crystal, system, theory, remark, result
pristine W(110), "reaction W(CO)6 → W(CO)5* + CO* at a full inhibitor layer of aniline (bound by aniline → C6H6N* + ½ H2; 2.7 per nm²), less one molecule per cell,, 1.48 nm² surface unit cell", rev-vdW-DF2//r²SCAN+rVV10, not checked against measurements; other bonds change too, reaction energy (from the separated reactants to the adsorbed products) -3.64 eV
pristine Ru(0001), "reaction C5H7N2* + H2O → IMe + OH* at a full inhibitor layer of 1,3-dimethylimidazol-2-ylidene (bound by IMe → C5H7N2* + ½ H2; 3.8 per nm²), surface cell area 1.57 nm², p = 10 Pa", transition-state theory on rev-vdW-DF2//r²SCAN+rVV10, "r2SCAN+rVV10 missed its lab check on layers' densities and losses; may be too slow, as its settled product isn't used; the loss may only thin the layer; with estimated vibrations", "log10 of the net rate per site in s⁻¹, ignoring competing reactions (150 °C) -15.0; log10 of the net rate per site in s⁻¹, ignoring competing reactions (250 °C) -10.6; log10 of the net rate per site in s⁻¹, ignoring competing reactions (350 °C) -7.6; log10 of the net rate per site in s⁻¹, ignoring competing reactions (450 °C) -5.6"
clean TiN(100), "reaction Ru(EtCp)(NC4H4) → C11H12NRu* + H* (by C-H scission, on the surface's metal atoms; Ru(EtCp)(NC4H4) = (ethylcyclopentadienyl)(pyrrolyl)ruthenium) at a full inhibitor layer of butanethiol (bound by BuSH → C4H9S* + ½ H2; 5.6 per nm²), less one molecule per cell,, 1.78 nm² surface unit cell", r²SCAN+rVV10, "not checked against measurements; from a constrained structure, not a true saddle; the reference layer relaxed to a lower form", "transition-state energy (relative to the separated reactants) 4.04 eV; activation barrier (from the adsorbed state) 4.60 eV; shift of the transition-state energy by the inhibitor (inhibited less uninhibited surface, each at its best site) 4.57 eV"
amorphous SiO2 with 4.1 OH per nm², "reaction O-H* + Ru(EtCp)2 → O-Ru(EtCp)* + EtCpH (Ru(EtCp)2 = bis(ethylcyclopentadienyl)ruthenium) at a full inhibitor layer of 1,3-diisopropylimidazol-2-ylidene (bound by IiPr + H* → C9H17N2*; 0.7 per nm²), 1.45 nm² cell, gas at 10 Pa", transition-state theory on r²SCAN+rVV10, "not checked against measurements; one patch of a glass that a learned potential made; the product can fall back, so it assumes a further step that takes 1 s; the slab has a lower form; with estimated vibrations", "log10 of the net rate per site in s⁻¹, ignoring competing reactions (250 °C) -14.8; log10 of the net rate per site in s⁻¹, ignoring competing reactions (350 °C) -11.8"
amorphous HfO2 surface bearing 6.7 OH groups per nm², "(cyclopentadienyl)tris(dimethylamido)hafnium adsorbed on a full inhibitor layer of 1-octanethiol (bound by OctSH + OH* → C8H17S* + H2O; 4.2 per nm²), less one molecule per cell,, 1.19 nm² surface unit cell", transition-state theory on r²SCAN+rVV10, not checked against measurements; one patch of a glass that a learned potential made; with estimated vibrations, Arrhenius activation energy of molecular desorption (250 °C) 0.79 eV; log10 of the prefactor of molecular desorption in s⁻¹ (250 °C) 19.1; log10 of the rate constant of molecular desorption in s⁻¹ (150 °C) 9.7; log10 of the rate constant of molecular desorption in s⁻¹ (250 °C) 11.5; log10 of the rate constant of molecular desorption in s⁻¹ (350 °C) 12.7
bare Cu(110), "reaction Ru(tmm)(CO)3 → C7H5O3Ru* + H* (by C-H scission; Ru(tmm)(CO)3 = tricarbonyl(trimethylenemethane)ruthenium), 1.08 nm² cell", optB88-vdW//r²SCAN+rVV10, not checked against measurements, reaction energy (from the separated reactants to the adsorbed products) -1.30 eV
amorphous Si3N4 with 4.3 NH2 and 4.3 NH per nm², "reaction [C2H5S2]* + Ru(tmm)(CO)3 → [C2H5S2]Ru(tmm)(CO)2* + CO (Ru(tmm)(CO)3 = tricarbonyl(trimethylenemethane)ruthenium) at a full inhibitor layer of 1,2-ethanedithiol (bound by ethanedithiol + NH2* → C2H5S2* + NH3; 3.4 per nm²), 1.16 nm² cell", optB88-vdW//r²SCAN+rVV10, not checked against measurements; its edge-sharing tetrahedra may be unusually reactive; one patch of a glass that a learned potential made; the reference layer relaxed to a lower form; the slab has a lower form, reaction energy (from the separated reactants to the adsorbed products) -0.01 eV; reaction energy (from the separated reactants to the separated products) 0.27 eV
"disordered RuO2 layer on Ru(0001), with 3.8 OH per nm² (a model of ruthenium's native oxide), carrying the product of O-H* + MoOF4 → O-MoOF3* + HF", "H2 adsorbed, surface cell area 1.57 nm², p = 10 Pa", transition-state theory on optB88-vdW//r²SCAN+rVV10, not checked against measurements; its electronic state is in doubt; one patch of a glass that a learned potential made, "log10 of the equilibrium fractional coverage by the intact molecule, ignoring reactions (250 °C) -7.2"